Calculations on a (10-10) thin film of Sn2Ga3RhY3 (about 12 Å thick (on the ordered crystal's own axes), with Pb for the outermost Sn) with optB86b-vdW yield a density of states within about 0.2 eV of the Fermi energy of 0.570 states/eV per atom. Calculations on a freestanding sheet of GaIn3Te2Se2 [Pm, no. 6] (2 layers) with DFT (LDA) yield a calculated E_gap of 0.70 eV. With TM, we obtain for Al4GaP4As [Cm, no. 8] a hole effective mass (harmonic mean over directions) of 0.359 mₑ. With DFT-r2SCAN, we obtain for the Zn2Hg3Te5(100) surface [I-4m2, no. 119] (8.9 Å film) a specific surface energy of 0.20 J/m^2.